Compound	Space group	Case	Functional	Remark	Result
amorphous In-Ga-Zn oxide (In:Ga:Zn = 4:1:1)	-	O atom (bonded to 2 In, 1 Ga and 1 Zn; 3.11 Å from the defect) at interstitial H (charge +1; as a hydroxyl; nearest metals Ga at 2.7 Å, Ga at 2.7 Å, In at 2.8 Å, In at 2.8 Å and In at 3.0 Å)	r²SCAN	not checked against measurements; a learned potential made the glass; without the cell's charged background, about 0.2 eV higher per unit of positive charge; with the core hole its sign may differ	ΔE$_B$(O 1s, initial state) with respect to the pristine-film O average 0.34 eV; O 1s binding energy shift in the initial-state approximation, relative to the same atom without the defect 0.04 eV
H_O in a-InSnO (In:Sn = 5:1)	-	7 sampled sites that can trap electrons, Fermi level at the conduction band minimum	HSE06 (relaxed in HSE06)	a learned potential made the glass; not checked against measurements	fraction of sites where charge state +1 has the lowest formation energy 100 %
β-Si$_3$N$_4$	-	Ge$_{\mathrm{Si}}$-Ge$_{\mathrm{Si}}$ complex, net spin 1 μB at charge -1 and 0 μB at charge -2, in a metastable form at charge -2	HSE06	one charge is never the lowest (negative U)	mass-weighted atomic displacement between the relaxed -1 and -2 charge states 2.81 amu^½ Å; maximum atomic displacement between charge states -1 and -2 0.46 angstrom
bare Co(0001) substrate	-	ordered monolayer of the amine C10H6F17N (R-NH2 → RNH2*, R = 1H,1H,2H,2H-perfluorodecyl)	optB88-vdW on rev-vdW-DF2 geometries	not checked against measurements; a small difference, which magnifies errors	energy change per molecule added on taking the packing density from 2.72 to 3.17 per nm² (negative if energy is released) -2.5 eV; energy change per molecule added on taking the packing density from 3.17 to 3.81 per nm² (negative if energy is released) -1.9 eV
a-InGaZnO (In:Ga:Zn = 1:2:1)	-	O atom (of a hydroxyl; neighbours In at 2.15 Å (which has 6 O), In at 2.36 Å (6 O), In at 2.47 Å (6 O); H at 0.972 Å; 0.97 Å from the defect) at interstitial H (charge -1; as a hydroxyl; nearest metals In at 2.7 Å, In at 2.9 Å, Ga at 3.1 Å, Ga at 3.2 Å and In at 3.2 Å)	r²SCAN	not checked against measurements; a learned potential made the glass; metals trap two of the electrons, and in HSE06 such forms are almost never as stable as charge +1; includes a lasting rearrangement of the glass; without the cell's charged background, about 0.2 eV higher per unit of positive charge; with the core hole its sign may differ	ΔE$_B$(O 1s, initial state) with respect to the pristine-film O average 0.48 eV; O 1s binding energy shift in the initial-state approximation, relative to the same atom without the defect 0.85 eV
baddeleyite (ZrO$_2$)	-	Mg$_{\mathrm{Zr}}$-Hf$_{\mathrm{Zr}}$ complex, charge -2, atom: O with 2 Zr at 2.10 to 2.23 Å, 1 Hf at 2.17 Å and 1 Mg at 2.26 Å, 2.2 Å from the defect	PBEsol ΔSCF on r2SCAN geometries	such values missed their lab check	ΔE$_B$(O 1s) relative to the same site in the perfect lattice -0.71 eV; O 1s core-level binding energy shift relative to the average over O sites in the perfect crystal -0.49 eV
amorphous In-Ga oxide (In:Ga = 1:5)	-	In atom (bonded to 6 O at 2.05 to 2.65 Å), defect-free, quenched sample 5	LAK on r2SCAN geometries	such values missed their lab check, which had only other elements; a learned potential made the glass	¹¹⁵In nuclear quadrupole coupling constant (C_Q) 391 MHz
wurtzite AlN	P6$_3$mc, no. 186	Ru$_{\mathrm{Al}}$, charge -1, spin 1, about C3v symmetry, nucleus: Ru with 4 N at 2.11 to 2.13 Å, part of the defect and with the most spin	HSE06	transition-metal guests' couplings missed their lab check; the ground state is unsure; the orbital term is left out, and may be large	principal value of A(¹⁰¹Ru) closest to zero 23.2 MHz; ¹⁰¹Ru A-tensor eigenvalue with the second-largest absolute value 23.2 MHz; principal component of the ruthenium-101 hyperfine interaction with the greatest magnitude 113 MHz; A$_{iso}$,cp(¹⁰¹Ru) 17.2 MHz
diamond cubic Si	Fd-3m	Bi on Si's site next to interstitial Si, net spin 0 μB at charge +1 and 1 μB at charge 0, in a metastable form at charge 0	DD-r2SCAN	such values missed their lab check	luminescence band width at 0 K for capture of an electron by the defect with charge +1 0.08 eV; emission linewidth at 0 K for hole capture by the 0 charge state 0.09 eV
Sn-doped BP (F-43m, 6.7×10²⁰ cm⁻³, 1.56% of B sites substituted)	-	periodic array of neutral dopants, at the undoped r2SCAN lattice, no spin-orbit coupling	LAK on r2SCAN geometries	not checked against measurements	root-mean-square matrix element for electron scattering by dopants, multiplied by the cell volume, at wavevector transfer 0.69 Å⁻¹ and 0.04 eV from the band edge 3 eV Å³
amorphous Ga-Zn oxide (Ga:Zn = 1:2)	-	O atom (bonded to 1 Ga and 3 Zn; 3.07 Å from the defect) at an O vacancy (charge +2; the missing O was bonded to 1 Ga and 2 Zn; nearest metals Zn at 2.1 Å, Zn at 2.1 Å, Ga at 2.5 Å, Zn at 2.9 Å and Zn at 3.3 Å)	LAK on r2SCAN geometries	such values missed their lab check; a learned potential made the glass; includes a lasting rearrangement of the glass	NQCC C_Q for ¹⁷O -2.71 MHz
gaseous InMe(nBu)	-	name: butyl(methyl)indium	binary-encounter-Bethe (BEB) theory on Hartree-Fock orbitals with an ωB97M-V threshold	this method missed its lab check	total electron ionization (EI) cross-section maximum 18.3 Å²
LuSi	Cmcm, no. 63	lutetium atoms randomly occupying silicon lattice sites, 6.2 per 100 lattice sites, or 12% of the Si sites, atoms at rest, averaged over directions	PBEsol + Kubo-Greenwood	many defects may have changed form on relaxing; a cell changed shape, which a film might not allow	residual resistivity ρ$_0$ 159 μΩ-cm; ratio of residual resistivity ρ$_0$ to defect content 25 μΩ cm per % of sites
outward diffusion of Si at the ferromagnetic Ni(100) surface	-	1.8 Si atoms/nm², from its most stable site 2.15 to 4.3 Å deep to that on the surface	RPBE on rescaled rev-vdW-DF2 geometries	not checked against measurements; metastable, as a structure with a displaced host atom lies over 1 eV lower; the saddle leads to a state with a displaced host atom; not the effective barrier, as the route passes a lower minimum that would trap the atom	energy of the saddle point relative to the starting site, without zero-point energy 0.12 eV
a-InGaZnO$_4$ (cooling rate 3 K/ps)	-	H atom (neighbours Ga at 1.68 Å (which has 2 O), In at 1.94 Å (5 O); nearest O at 2.69 and 2.74 Å) at an O vacancy holding one H (charge 0; as H on metal; the missing O was bonded to 2 In and 1 Ga; nearest metals Ga at 1.7 Å, In at 2.0 Å, In at 2.4 Å, Ga at 3.3 Å and Zn at 3.4 Å)	LAK on r2SCAN geometries	a learned potential made the glass; it may ionize in a larger cell; this form is never the stable one in HSE06	s-orbital spin population in the atom's PAW sphere 0.010 electrons
amorphous oxide of Ga and Zn in the atomic ratio 1:1	-	O atom (bonded to 2 Ga and 1 Zn; 3.77 Å from the defect) at interstitial H (charge -1; as a hydroxyl; nearest metals Ga at 2.5 Å, Zn at 2.6 Å, Zn at 2.7 Å, Ga at 2.7 Å and Ga at 3.6 Å)	HSE06 on r2SCAN geometries	such values missed their lab check; a learned potential made the glass; metals trap two of the electrons; includes a lasting rearrangement of the glass	NQCC C_Q for ¹⁷O 5.87 MHz
HfZrO$_4$	Pc, no. 7	Y$_{\mathrm{Zr}}$-Ta$_{\mathrm{Hf}}$ complex, polar orthorhombic phase, Hf and Zr in alternate (001) planes, charge 0, atom: Ta with 7 O at 1.93 to 2.26 Å, part of the defect	r2SCAN ΔSCF	such values missed their lab check, which had only other elements; the frozen core may make Ta's shifts 10 to 20% too large	ΔE$_B$(Ta 4f) relative to Ta_Hf (q = +1) -0.23 eV; initial-state contribution to the Ta 4f core-level shift relative to substitutional Ta on the Hf site in charge state +1 -0.25 eV; Ta 4f XPS shift due to final-state effects (referenced to tantalum substituting for hafnium in the +1 charge state) 0.02 eV
gallium substituting for hafnium near the interface of amorphous HfO$_2$ on amorphous InGa$_3$Zn$_2$O$_8$	-	0.8 Å into the amorphous HfO2 from interface 2, at a site bonded to 6 O	HISS	one site in one model; a metastable level in HSE06; involves a charge at which the stack's own anions bond to each other; the same calculation in HSE06 missed its lab check	thermodynamic transition level ε(+1/0) relative to the valence band maximum of amorphous InGa$_3$Zn$_2$O$_8$ 2.49 eV
Pd_5 cluster adsorbed on Pt(111)	-	lowest form found, unreacted with the surface	RPBE	the same calculation in r2SCAN+rVV10 missed its lab check	per-atom dissociation energy of the supported cluster into isolated adatoms 0.14 eV; E_(N−1) + E$_1$ − E$_N$ (adsorbed clusters and isolated adatom) 0.25 eV; binding energy per atom relative to free atoms (positive = bound) 2.82 eV; binding energy relative to separate adsorbed clusters of 3 and 2 atoms (positive if bound) 0.34 eV
amorphous In-Ga-Zn oxide (In:Ga:Zn = 2:1:3)	-	H on metal at an O vacancy holding two H (charge 0)	r²SCAN	such values missed their lab check, which had only other elements; a learned potential made the glass	avg. absolute ²H QCC (C_Q, 14 sites) 0.059 MHz; lowest absolute value of C_Q(²H) across 14 sites 0.033 MHz; magnitude of the ²H NQCC C_Q, highest of 14 sites 0.089 MHz; 1σ scatter of absolute ²H C_Q values over 14 sites 0.016 MHz; average absolute quadrupolar coupling constant C_Q of H-2, 4 sites bonded to 2 In 0.047 MHz; mean absolute value of C_Q(H-2) over the 3 sites bonded to 1 In plus 1 Zn 0.053 MHz
Mn substituting for Si at the Σ11 (113)[1-10] symmetric tilt grain boundary in fluorite NiSi2	-	substituting for Si on the boundary plane, one solute atom per 0.72 nm²	r²SCAN	not checked against measurements	impurity segregation energy with respect to a substitutional lattice site in bulk NiSi$_2$ (negative if bound) -0.43 eV
Si2N2O	Cmc21	Co on Si's site, charge 0, spin 5/2, about C1 symmetry, nucleus: N with 2 Si at 1.72 Å and 1 Co at 1.81 Å, 1.81 Å from the atom with the most spin	r2SCAN on HSE06 geometries	-	¹⁴N quadrupole coupling constant e²qQ/h -0.37 MHz; spin density integrated over the atom's Voronoi cell 0.444 electrons
α-cristobalite SiO$_2$(101) surface with 4.9 single silanol groups/nm²	-	reaction O-Ta(NMe2)3(OH)* + H2O → O-Ta(NMe2)2(OH)2* + HNMe2 (co-reactant's ligand exchange; following O-H* + Ta(NMe2)5 → O-Ta(NMe2)4* + HNMe2 and then O-Ta(NMe2)4* + H2O → O-Ta(NMe2)3(OH)* + HNMe2; the grafted Ta is bonded to one O of the surface), 1.63 nm² cell	r2SCAN+rVV10	-	ZPE contribution to E$_a$ (from the adsorbed state) -0.06 eV; change in zero-point energy from the separated reactants to the transition state 0.08 eV; ZPE contribution to the adsorption energy of the intact reactant 0.14 eV; ΔZPE (separated reactants → separated products) 0.14 eV
4H-SiC	P63mc	Mg on Si's site next to Si on C's site, 4H polytype, charge +1, spin 1/2, on the hexagonal site of Si and the quasi-cubic site of C, about Cs symmetry, nucleus: Si with 4 C at 1.88 to 1.89 Å, 5.0 Å from the atom with the most spin, mean of 2 alike	DD-PBE0 on HSE06 geometries	this charge is never the stable one	spin density integrated over the atom's Voronoi cell 0.014 electrons